the transition state of the gas-phase reaction Hf(CH3O)(MeCp)2(CH3) + SiH3OSiOSiH3 → Hf(Si(CH3)(OSiH3)2)(CH3O)(MeCp)2, singlet path; second reactant: a molecular model of a twofold Si, which is a silylene; surface modeled: silica by ωB97X-D3(BJ) -> magnitude of the imaginary wavenumber 63 cm⁻¹, net Hirshfeld charge on the first reactant moiety 0.08 e
the transition state of the gas-phase protolysis WH2Cp2 + (CH3)2NNH2 → WH(CH3N(CH3)NH)Cp2 + H2, singlet path by ωB97X-D3(BJ) -> magnitude of the imaginary wavenumber 471 cm⁻¹, r(W–H) for the extra bond linking the two reactants 2.43 Å, bond order (Mayer) of the additional W···H bonding interaction between the reactants 0.14, net Hirshfeld charge on the first reactant moiety -0.14 e
transition state of the gas-phase addition Ta((CH3)3CN)(N(CH3)2)3 + SiH2Cl2 → Ta(SiH2ClNC(CH3)3)(N(CH3)2)3Cl, step 2 of 2 on the singlet surface by ωB97X-D3(BJ) -> magnitude of the imaginary wavenumber 63 cm⁻¹, net Hirshfeld charge on the first reactant moiety 0.27 e
the transition state of the gas-phase ligand exchange MoCp2Cl2 + AlH3 → MoHCpCl2 + AlH2Cp, triplet path, step 1 of 2 by ωB97X-D3(BJ) -> magnitude of the imaginary wavenumber 60 cm⁻¹, r(Mo–Al) for the extra bond linking the two reactants 2.86 Å, bond order (Mayer) of the additional Mo···Al bonding interaction between the reactants 0.38, net Hirshfeld charge on the first reactant moiety 0.10 e, fragment spin population of reactant 1 1.94
transition state of the gas-phase protolysis NiCp2 + PH3 → Ni(PH2)Cp + CpH, reaction path with spin multiplicity 3 by ωB97X-D3(BJ) -> magnitude of the imaginary wavenumber 1190 cm⁻¹, net Hirshfeld charge on the first reactant moiety 0.01 e, fragment spin population of reactant 1 1.85
transition state of the gas-phase ligand exchange SiH(N(CH3)2)3 + Si2H6 → SiH2(N(CH3)2)2 + CH3N(CH3)SiH2SiH3, on the singlet potential energy surface by ωB97X-D3(BJ) -> magnitude of the imaginary wavenumber 267 cm⁻¹, net Hirshfeld charge on the first reactant moiety 0.20 e
the transition state of the gas-phase addition CrO2Cl2 + BCl3 → CrO(BCl2O)Cl3, singlet path, step 2 of 2 by ωB97X-D3(BJ) -> magnitude of the imaginary wavenumber 190 cm⁻¹, net Hirshfeld charge on the first reactant moiety 0.06 e
transition state of the gas-phase addition Mo((CH3)3CN)2Cl2 + HI → Mo((CH3)3CNH)((CH3)3CN)Cl2I, on the singlet potential energy surface by ωB97X-D3(BJ) -> magnitude of the imaginary wavenumber 729 cm⁻¹, net Hirshfeld charge on the first reactant moiety 0.19 e
the transition state of the gas-phase insertion SiH(N(CH3)2)3 + SiCl2 → CH3N(CH3)Si(N(CH3)2)(SiHCl2)N(CH3)CH3, singlet path by ωB97X-D3(BJ) -> magnitude of the imaginary wavenumber 275 cm⁻¹, net Hirshfeld charge on the first reactant moiety 0.22 e
gas-phase protonolysis TS for WO₂Cl₂ + H₂O₂ → WO₂(OOH)Cl + HCl, on the singlet potential energy surface by ωB97X-D3(BJ) -> magnitude of the imaginary wavenumber 708 cm⁻¹, net Hirshfeld charge on the first reactant moiety -0.14 e
transition state of the gas-phase protolysis Hf(N(CH3)2)4 + CH3CH(CH3)OH → Hf(CH3CH(CH3)O)(N(CH3)2)3 + HN(CH3)2, on the singlet potential energy surface by ωB97X-D3(BJ) -> magnitude of the imaginary wavenumber 342 cm⁻¹, net Hirshfeld charge on the first reactant moiety -0.06 e
transition state for the protolysis reaction In(CH₃)₃ + HN(CH₃)₂ → In(N(CH₃)₂)(CH₃)₂ + CH₄ in the gas phase, on the singlet potential energy surface by ωB97X-D3(BJ) -> magnitude of the imaginary wavenumber 1555 cm⁻¹, r(In–H) for the extra bond linking the two reactants 2.07 Å, bond order (Mayer) of the additional In···H bonding interaction between the reactants 0.12, net Hirshfeld charge on the first reactant moiety 0.04 e